{"compound": "3C-SiC (F-43m) with O on 1.56% of the Si sites (7.6×10²⁰ cm⁻³)", "system": "periodic array of neutral dopants, at the undoped r2SCAN lattice, site symmetry mm2, no spin-orbit coupling", "method": "LAK on r2SCAN geometries", "remark": "not checked against measurements", "shift on doping of the lowest level into which the valence band edge splits (minority spin) [eV]": -0.036, "spectral weight of the lowest level into which the valence band edge splits (minority spin) [%]": 32, "shift on doping of the second-lowest level into which the valence band edge splits (minority spin) [eV]": 0.020, "spectral weight of the second-lowest level into which the valence band edge splits (minority spin) [%]": 32, "shift on doping of the third-lowest level into which the valence band edge splits (minority spin) [eV]": 0.128, "spectral weight of the third-lowest level into which the valence band edge splits (minority spin) [%]": 25}
{"compound": "bulk BAs (F-43m) in which 1.56% of the boron sites are occupied by zinc (impurity density 5.7×10²⁰ cm⁻³)", "system": "periodically repeated neutral dopants, lattice constants fixed at the undoped r2SCAN values, no SOC", "method": "TASK on r2SCAN geometries", "remark": "not checked against measurements", "shift on doping of the lowest level into which the valence band edge splits [eV]": -0.717, "spectral weight of the lowest level into which the valence band edge splits [%]": 12, "shift on doping of the second-lowest level into which the valence band edge splits [eV]": 0.165, "spectral weight of the second-lowest level into which the valence band edge splits [%]": 86}
{"compound": "Zn2SnO4 (P4122) with 12.5% of the Sn sites occupied by Ta (1.5×10²¹ cm⁻³)", "system": "periodically repeated neutral dopants, lattice constants fixed at the undoped r2SCAN values, no SOC", "method": "TASK on r2SCAN geometries", "remark": "not checked against measurements", "shift on doping of the lowest level into which the valence band edge splits [eV]": -0.210, "spectral weight of the lowest level into which the valence band edge splits [%]": 9, "shift on doping of the second-lowest level into which the valence band edge splits [eV]": -0.079, "spectral weight of the second-lowest level into which the valence band edge splits [%]": 55, "shift on doping of the third-lowest level into which the valence band edge splits [eV]": 0.015, "spectral weight of the third-lowest level into which the valence band edge splits [%]": 26}
{"compound": "cubic BN (F-43m) with C on 6.25% of the B sites (5.3×10²¹ cm⁻³)", "system": "periodic array of neutral dopants, at the undoped r2SCAN lattice, site symmetry 3m, no spin-orbit coupling", "method": "LAK on r2SCAN geometries", "remark": "not checked against measurements; the valence band edge is ill-defined", "shift on doping of the lowest level into which the valence band edge splits (minority spin) [eV]": -1.284, "spectral weight of the lowest level into which the valence band edge splits (minority spin) [%]": 9, "shift on doping of the second-lowest level into which the valence band edge splits (minority spin) [eV]": -0.130, "spectral weight of the second-lowest level into which the valence band edge splits (minority spin) [%]": 64, "shift on doping of the third-lowest level into which the valence band edge splits (minority spin) [eV]": 0.753, "spectral weight of the third-lowest level into which the valence band edge splits (minority spin) [%]": 23}
{"compound": "HfS2 (P-3m1) with P on 1.04% of the S sites (3.1×10²⁰ cm⁻³)", "system": "bulk layered crystal, periodic array of neutral dopants, at the undoped r2SCAN+rVV10 lattice, no spin-orbit coupling", "method": "TASK on r2SCAN+rVV10 geometries", "remark": "not checked against measurements", "shift on doping of the lowest level into which the valence band edge splits (minority spin) [eV]": -0.162, "spectral weight of the lowest level into which the valence band edge splits (minority spin) [%]": 10, "shift on doping of the second-lowest level into which the valence band edge splits (minority spin) [eV]": -0.119, "spectral weight of the second-lowest level into which the valence band edge splits (minority spin) [%]": 16, "shift on doping of the third-lowest level into which the valence band edge splits (minority spin) [eV]": 0.003, "spectral weight of the third-lowest level into which the valence band edge splits (minority spin) [%]": 59}
{"compound": "cubic SrTiO3 (Pm-3m) doped with W on 6.25% of the Ti sites (1.0×10²¹ cm⁻³)", "system": "periodically repeated neutral dopants, lattice constants fixed at the undoped r2SCAN values, no SOC", "method": "LAK on r2SCAN geometries", "remark": "not checked against measurements", "shift on doping of the lowest level into which the valence band edge splits [eV]": -0.235, "spectral weight of the lowest level into which the valence band edge splits [%]": 19, "shift on doping of the second-lowest level into which the valence band edge splits [eV]": -0.084, "spectral weight of the second-lowest level into which the valence band edge splits [%]": 79}
{"compound": "α-Ga2O3 (R-3c) doped with Ce on 6.25% of the Ga sites (2.6×10²¹ cm⁻³)", "system": "periodically repeated neutral dopants, lattice constants fixed at the undoped r2SCAN values, no SOC", "method": "HSE06 on r2SCAN geometries", "remark": "not checked against measurements; the valence band edge is ill-defined", "shift on doping of the lowest level into which the valence band edge splits (minority spin) [eV]": -0.092, "spectral weight of the lowest level into which the valence band edge splits (minority spin) [%]": 40, "shift on doping of the second-lowest level into which the valence band edge splits (minority spin) [eV]": -0.004, "spectral weight of the second-lowest level into which the valence band edge splits (minority spin) [%]": 39}
{"compound": "bulk AlAs (F-43m) in which 1.56% of the arsenic sites are occupied by germanium (impurity density 3.4×10²⁰ cm⁻³)", "system": "periodically repeated neutral dopants, lattice constants fixed at the undoped r2SCAN values, no SOC", "method": "r2SCAN", "remark": "not checked against measurements; its carriers are neither clearly free nor bound; the valence band edge is ill-defined", "shift on doping of the lowest level into which the valence band edge splits [eV]": -0.181, "spectral weight of the lowest level into which the valence band edge splits [%]": 32, "shift on doping of the second-lowest level into which the valence band edge splits [eV]": 0.150, "spectral weight of the second-lowest level into which the valence band edge splits [%]": 68}